Simulation summary

- orthorhombic HgSi2O4 (No. 74): r2SCAN mean atomic volume 16.2 Å³ per atom